DFT results

## Na2HgO2 in I4/mmm
r2SCAN+rVV10 results
CBM effective mass: 0.67 m_e

## orthorhombic LiSrSb in Pnma, #62
r2SCAN+rVV10 results
CBM effective mass: 0.43 m_e

## orthorhombic dibarium silicide in Pnma, #62
r2SCAN results
CBM effective mass: 0.33 m_e

## monoclinic CsGeI<sub>2</sub>Br in Pm, #6
r2SCAN+rVV10 results
CBM effective mass: 0.17 m_e

## monoclinic FeGeSe<sub>2</sub> in Pc, #7
r2SCAN results
CBM effective mass: 3.12 m_e

## Pb3O2Br2 in Pnma
r2SCAN+rVV10 results
CBM effective mass: 0.48 m_e

## K2Pd3Te4 in Fmmm
r2SCAN+rVV10 results
CBM effective mass: 0.43 m_e

## rhombohedral Cr<sub>4</sub>Se<sub>3</sub>S<sub>3</sub> in R3, #146
r2SCAN results
CBM effective mass: 2.76 m_e

## rhombohedral K<sub>2</sub>NaCu<sub>3</sub>P<sub>2</sub> in R-3m, #166
r2SCAN, without spin-orbit coupling results
CBM effective mass: 0.45 m_e

## monoclinic RhTeCl in C2/m, #12
r2SCAN+rVV10 results
CBM effective mass: 0.54 m_e

## triclinic Rb<sub>2</sub>Pb<sub>4</sub>O<sub>7</sub> in P-1, #2
r2SCAN results
CBM effective mass: 0.87 m_e

## cubic thallium manganese chloride
r2SCAN+U+rVV10 results
CBM effective mass: 0.44 m_e

## monoclinic KCu<sub>3</sub>S<sub>2</sub> in C2/m, #12
PBE results
CBM effective mass: 0.28 m_e

## tetragonal NaPbOCl in P4/nmm, #129
r2SCAN+rVV10 results
CBM effective mass: 0.53 m_e

## KNaTe2 in P63/mmc
r2SCAN+rVV10 results
CBM effective mass: 0.38 m_e

## tetragonal ZnInPS in P-42<sub>1</sub>m, #113
r2SCAN results
CBM effective mass: 0.14 m_e

## trigonal AlGeSbO<sub>6</sub> in P312, #149
r2SCAN results
CBM effective mass: 0.28 m_e

## SnIBr in Pnma
r2SCAN+rVV10 results
CBM effective mass: 0.51 m_e

## rhombohedral CdZr(BO<sub>3</sub>)<sub>2</sub> in R-3, #148
r2SCAN results
CBM effective mass: 0.86 m_e

## triclinic PtRhSI<sub>5</sub> in P-1, #2
r2SCAN+rVV10 results
CBM effective mass: 1.30 m_e

## cubic K<sub>2</sub>AgAsCl<sub>6</sub> in Fm-3m, #225
r2SCAN+rVV10 results
CBM effective mass: 0.36 m_e

## cubic K<sub>4</sub>TiO<sub>4</sub> in P-43m, #215
r2SCAN results
CBM effective mass: 0.62 m_e

## orthorhombic Li<sub>3</sub>MnCuAs<sub>2</sub> in Pmm2, #25
r2SCAN results
CBM effective mass: 1.53 m_e

## delafossite silver chromite
r2SCAN+U results
CBM effective mass: 0.90 m_e